| Compound | Functional | Remark | Result |
|---|---|---|---|
| amorphous In65Al35 oxide | r²SCAN+rVV10 | a learned potential made the glass | mass density 5.775 g/cm^3; elastic modulus 119 GPa; mean cationic coordination number ⟨CN⟩ 5.25; bond length averaged over all bonds 2.048 Å; energy of formation -2.28 eV/atom |
| glassy La2O3–HfO2–Al2O3 (42.2 mol% La2O3, 51.9 mol% HfO2, 5.9 mol% Al2O3) | r²SCAN+rVV10 | a learned potential made the glass | mass density 7.022 g/cm^3; elastic modulus 97.6 GPa; mean cationic coordination number ⟨CN⟩ 6.27; bond length averaged over all bonds 2.318 Å; energy of formation -3.71 eV/atom |
| amorphous Hf61Ta31Ba8 oxide | r²SCAN | a learned potential made the glass | total dielectric constant (electronic + ionic) 17.2 |
| glassy S43Ge37Se13Sb7 | r²SCAN with HSE06's shift | a learned potential made the glass; this method failed a lab check: Tauc gap, between like materials | computed optical band gap (Tauc) 1.35 eV |
| glassy Ge36As34Te30 | r²SCAN+rVV10 | a learned potential made the glass | mass density 5.224 g/cm^3; elastic modulus 30.7 GPa; average CN 3.07; bond length averaged over all bonds 2.574 Å; energy of formation 0.0901 eV/atom |
| amorphous As17Se59Te19S5 | r²SCAN+rVV10 | a learned potential made the glass | mass density 4.608 g/cm^3; elastic modulus 15.2 GPa; average CN 2.25; bond length averaged over all bonds 2.471 Å; energy of formation 0.0439 eV/atom |
| glassy Al2O3–HfO2–TiO2–GeO2 (24.2 mol% Al2O3, 33.5 mol% HfO2, 32.3 mol% TiO2, 9.9 mol% GeO2) | r²SCAN | a learned potential made the glass | total dielectric constant (electronic + ionic) 14.8 |
| glassy Se30As29Si22Ge19 | r²SCAN+rVV10 | a learned potential made the glass | mass density 4.238 g/cm^3; elastic modulus 39.7 GPa; average CN 3.10; bond length averaged over all bonds 2.414 Å; energy of formation -0.0760 eV/atom |
| glassy Al2O3–B2O3–ZrO2 (66.4 mol% Al2O3, 20.6 mol% B2O3, 13.1 mol% ZrO2) | r²SCAN | a learned potential made the glass | total dielectric constant (electronic + ionic) 8.17 |
| glassy La2O3-HfO2 (molar ratio 66.7:33.3) | r²SCAN with HSE06's shift | a learned potential made the glass | computed optical band gap (Tauc) 5.12 eV; n(633 nm) 2.072 |
| glassy HfO2–ZrO2–Al2O3–Nb2O5 (42.7 mol% HfO2, 35.4 mol% ZrO2, 12.2 mol% Al2O3, 9.8 mol% Nb2O5) | r²SCAN with HSE06's shift | a learned potential made the glass | computed optical band gap (Tauc) 4.44 eV; n(633 nm) 2.086 |
| glassy Ge40Se60 | r²SCAN+rVV10 | a learned potential made the glass | mass density 4.453 g/cm^3; elastic modulus 22.2 GPa; average CN 2.76; bond length averaged over all bonds 2.407 Å; energy of formation -0.180 eV/atom |
| amorphous Sb16Se84 | r²SCAN+rVV10 | a learned potential made the glass | mass density 4.660 g/cm^3; elastic modulus 14.7 GPa; average CN 2.22; energy of formation -0.000226 eV/atom |
| glassy Si0.92Zr0.08ON0.67 | r²SCAN | a learned potential made the glass | total dielectric constant (electronic + ionic) 6.58 |
| glassy SnO2–Al2O3–In2O3 (65.8 mol% SnO2, 26.8 mol% Al2O3, 7.4 mol% In2O3) | r²SCAN with HSE06's shift | a learned potential made the glass | computed optical band gap (Tauc) 2.93 eV; n(633 nm) 1.947 |
| glassy Ta2O5–HfO2–La2O3 (52.9 mol% Ta2O5, 31.9 mol% HfO2, 15.1 mol% La2O3) | r²SCAN with HSE06's shift | a learned potential made the glass | computed optical band gap (Tauc) 4.86 eV; n(633 nm) 2.084 |